Simulation summary

We ran r2SCAN+rVV10 on a free-standing 2D crystal of BN (No. 187) (2 layers) and found that its average nearest-neighbor distance is 1.443 Å, its vertical height h between the lowest and highest atoms is 3.292 Å and its average spacing between adjacent layers is 3.290 Å.
We ran DFT (PBEsol) on a (11-20)-oriented surface of MnTe (No. 194) (6.2 Å film) (remark: not the ground state) and found that its magnetic moment is 1.98 μ_B/atom.